r2SCAN+U and HSE06 run on TaGaMnO₆ (space group P4₂nm) finished: electronic permittivity = 5.59, ionic permittivity = 18.6, refractive index = 2.36, birefringence = 0.151, reflectance below the gap = 0.164, electronic polarisability = 13.4 Å³ per formula unit
DFT-HSE06 run on BaAs (space group P6̄2m) finished: electronic permittivity = 6.99, refractive index = 2.64, birefringence = 0.436, reflectance below the gap = 0.203, electronic polarisability = 11.4 Å³ per formula unit
DFT-HSE06 run on Y3FeO6 (space group Cmc21) finished: electronic permittivity = 3.92, refractive index = 1.98, birefringence = 0.049, reflectance below the gap = 0.108, electronic polarisability = 15.7 Å³ per formula unit
DFT-HSE06 run on Sr3NiIrO6 (space group R-3c) finished: electronic permittivity = 4.48, refractive index = 2.12, birefringence = 0.262, reflectance below the gap = 0.128, electronic polarisability = 19.0 Å³ per formula unit
DFT-HSE06 run on chalcopyrite LiInSe2 (space group I-42d) finished: electronic permittivity = 5.23, refractive index = 2.29, birefringence = 0.066, reflectance below the gap = 0.153, electronic polarisability = 14.4 Å³ per formula unit [expt.: LiInSe2 (Pna21): refractive index = 2.5228 (single crystal, at 500 nm, least principal value, as-grown crystal, n_X)]
DFT-r2SCAN run on AgPdGaO4 (space group Imma) finished: electronic permittivity = 9.47, ionic permittivity = 5.29, refractive index = 3.08, birefringence = 0.332, reflectance below the gap = 0.260, electronic polarisability = 14.7 Å³ per formula unit
DFT-HSE06 run on MgSr₄Si₂N₆ (space group Fddd) finished: electronic permittivity = 4.51, refractive index = 2.12, birefringence = 0.034, reflectance below the gap = 0.129, electronic polarisability = 25.8 Å³ per formula unit
DFT-HSE06 run on K2NHS2O6 (space group C2/c) finished: electronic permittivity = 2.27, refractive index = 1.51, birefringence = 0.033, reflectance below the gap = 0.041, electronic polarisability = 11.8 Å³ per formula unit
DFT-HSE06 run on FeCa₂O₃Br (space group P4/nmm) finished: electronic permittivity = 4.01, refractive index = 2.00, birefringence = 0.077, reflectance below the gap = 0.111, electronic polarisability = 12.9 Å³ per formula unit
DFT-HSE06 run on TiCoF₆ (space group R3̄) finished: electronic permittivity = 2.47, refractive index = 1.57, birefringence = 0.013, reflectance below the gap = 0.049, electronic polarisability = 8.21 Å³ per formula unit
r2SCAN and r2SCAN+rVV10 run on HgC₄N₂H₄Cl₂ (space group C2/m) finished: electronic permittivity = 3.44, ionic permittivity = 2.78, refractive index = 1.86, birefringence = 0.145, reflectance below the gap = 0.090, electronic polarisability = 17.9 Å³ per formula unit
DFT-HSE06 run on Mo₂Cs₃I₉ (space group P6₃/mmc) finished: electronic permittivity = 4.06, refractive index = 2.01, birefringence = 0.062, reflectance below the gap = 0.113, electronic polarisability = 70.1 Å³ per formula unit
DFT-HSE06 run on AgLaOSe (space group P4/nmm) finished: electronic permittivity = 6.34, refractive index = 2.52, birefringence = 0.075, reflectance below the gap = 0.186, electronic polarisability = 12.3 Å³ per formula unit
r2SCAN and r2SCAN+rVV10 run on TbTlTe₂ (space group R3̄m) finished: electronic permittivity = 9.05, ionic permittivity = 11.4, refractive index = 3.01, birefringence = 0.075, reflectance below the gap = 0.251, electronic polarisability = 23.8 Å³ per formula unit
DFT-HSE06 run on Y3AlO6 (space group R-3) finished: electronic permittivity = 3.51, refractive index = 1.87, birefringence = 0.016, reflectance below the gap = 0.092, electronic polarisability = 14.2 Å³ per formula unit
DFT-HSE06 run on RhAgF₄ (space group P2₁/c) finished: electronic permittivity = 3.35, refractive index = 1.83, birefringence = 0.081, reflectance below the gap = 0.086, electronic polarisability = 8.25 Å³ per formula unit
DFT-HSE06 run on CrAl₃Mg₂S₈ (space group R3̄m) finished: electronic permittivity = 5.41, refractive index = 2.33, birefringence = 0.095, reflectance below the gap = 0.159, electronic polarisability = 37.5 Å³ per formula unit
DFT-HSE06 run on WScN₃ (space group P2₁/m) finished: electronic permittivity = 6.73, refractive index = 2.59, birefringence = 0.236, reflectance below the gap = 0.197, electronic polarisability = 10.9 Å³ per formula unit
r2SCAN and r2SCAN+rVV10 run on MgCa₃Te₄ (space group P4/mmm) finished: electronic permittivity = 6.38, refractive index = 2.52, birefringence = 0.010, reflectance below the gap = 0.187, electronic polarisability = 37.5 Å³ per formula unit, highest polar longitudinal frequency = 242 cm-1
DFT-HSE06 run on Ti(SeO3)2 (space group P21/c) finished: electronic permittivity = 3.98, refractive index = 2.00, birefringence = 0.206, reflectance below the gap = 0.110, electronic polarisability = 15.1 Å³ per formula unit
r2SCAN and r2SCAN+rVV10 run on C₃H₄KN₇O (space group P2₁) finished: electronic permittivity = 2.65, ionic permittivity = 1.72, refractive index = 1.63, birefringence = 0.332, reflectance below the gap = 0.057, electronic polarisability = 14.3 Å³ per formula unit
DFT-HSE06 run on molybdenum trioxide (space group Pc) finished: electronic permittivity = 5.04, refractive index = 2.24, birefringence = 0.526, reflectance below the gap = 0.147, electronic polarisability = 6.93 Å³ per formula unit [expt.: MoO3 (Pnma): electronic permittivity = 5.7, refractive index = 2.3]
DFT-HSE06 run on AgCSO3F3 (space group R-3) finished: electronic permittivity = 2.34, refractive index = 1.53, birefringence = 0.043, reflectance below the gap = 0.044, electronic polarisability = 9.17 Å³ per formula unit
DFT-HSE06 run on Mn₃Ba₄O₁₀ (space group Cmce) finished: electronic permittivity = 4.76, refractive index = 2.18, birefringence = 0.122, reflectance below the gap = 0.138, electronic polarisability = 31.7 Å³ per formula unit
r2SCAN+U and HSE06 run on TiFe₃Bi₃SrO₁₂ (space group R3) finished: electronic permittivity = 5.84, ionic permittivity = 38.4, refractive index = 2.42, birefringence = 0.128, reflectance below the gap = 0.172, electronic polarisability = 36.6 Å³ per formula unit
r2SCAN and HSE06 run on PdGdKO₃ (space group C2/m) finished: electronic permittivity = 4.42, ionic permittivity = 8.67, refractive index = 2.10, birefringence = 0.347, reflectance below the gap = 0.126, electronic polarisability = 11.5 Å³ per formula unit
DFT-HSE06 run on magnesium nitrate (space group Pa3̄) finished: electronic permittivity = 2.32, refractive index = 1.52, birefringence = 0.000, reflectance below the gap = 0.043, electronic polarisability = 7.86 Å³ per formula unit
r2SCAN and r2SCAN+rVV10 run on RbI3 (space group Pnma) finished: electronic permittivity = 4.52, ionic permittivity = 3.56, refractive index = 2.13, birefringence = 0.634, reflectance below the gap = 0.130, electronic polarisability = 22.1 Å³ per formula unit
DFT-HSE06 run on In₂Ba₃O₅Te (space group P4/mmm) finished: electronic permittivity = 4.85, refractive index = 2.20, birefringence = 0.006, reflectance below the gap = 0.141, electronic polarisability = 29.2 Å³ per formula unit
r2SCAN+U and HSE06 run on CrFeMgO₄ (space group P4₁22) finished: electronic permittivity = 4.19, ionic permittivity = 7.05, refractive index = 2.05, birefringence = 0.001, reflectance below the gap = 0.118, electronic polarisability = 9.13 Å³ per formula unit
DFT-HSE06 run on Sr2CuO3 (space group Immm) finished: electronic permittivity = 4.17, refractive index = 2.04, birefringence = 0.333, reflectance below the gap = 0.117, electronic polarisability = 10.7 Å³ per formula unit
DFT-r2SCAN run on PtZnBi₂O₆ (space group P2₁/c) finished: electronic permittivity = 7.24, ionic permittivity = 21.1, refractive index = 2.69, birefringence = 0.265, reflectance below the gap = 0.210, electronic polarisability = 20.4 Å³ per formula unit